Formula; Space group; Case; Theory; Remark; Defect–defect interaction energy (negative if attractive) [eV]
Ca7Mg2SN5; P1; close pair; MACE-MPA-0+D3(BJ) (machine-learned potential); doubtful: the cells may differ in a second way, such as a distortion that only some of them made, so their differences needn't come from the stated change; 0.529
monoclinic Cs3Ca3SeI8; Cm; distant pair; hybrid DFT (HSE06); doubtful: the reference from which the result counts may be unsound; -0.042